Calculated properties

[r²SCAN+rVV10] pyrrole adsorbed on dried amorphous SiO2, with strained, exposed Si and 1.4 free OH per nm², coverage 0.69 per nm², intact (remark: one small patch, and a learned potential made the glass; the surface is metastable, as it has a lower form): surface deformation energy = 1.26 eV, ΔE_def of the adsorbate = 0.58 eV, interaction energy of the deformed adsorbate and surface = -2.73 eV, non-local van der Waals contribution to the adsorption energy = -0.31 eV
[r²SCAN+rVV10] NH2 + chlorinated monoclinic HfO2(-111) system with 2.3 terminal and 6.9 bridging Cl per nm², coverage 0.76 per nm², intact: surface deformation energy = 0.58 eV, ΔE_def of the adsorbate = 0.05 eV, interaction energy of the deformed adsorbate and surface = -1.46 eV, non-local van der Waals contribution to the adsorption energy = -0.16 eV, ΔZPE_ads = 0.17 eV, highest harmonic wavenumber of the adsorbate = 3532 1/cm
[r²SCAN+rVV10] H2O-adsorbed hydroxylated α-Al2O3 (0001) surface, 15.3 bridging OH groups/nm², coverage 0.73 per nm², intact: surface deformation energy = 0.06 eV, ΔE_def of the adsorbate = 0.04 eV, interaction energy of the deformed adsorbate and surface = -0.80 eV, non-local van der Waals contribution to the adsorption energy = -0.10 eV, ΔZPE_ads = 0.09 eV, highest harmonic wavenumber of the adsorbate = 3878 1/cm
[r²SCAN+rVV10] GaCl3/Si(100) adsorption system, bare p(2×2) substrate with buckled dimers, coverage 0.85 per nm², intact (remark: partly dissociated, with a bond stretched by over 18%; at best metastable, as a reacted form is lower in r2SCAN+rVV10): surface deformation energy = 1.03 eV, ΔE_def of the adsorbate = 3.09 eV, interaction energy of the deformed adsorbate and surface = -6.73 eV, non-local van der Waals contribution to the adsorption energy = -0.33 eV, ΔZPE_ads = 0.01 eV, highest harmonic wavenumber of the adsorbate = 443 1/cm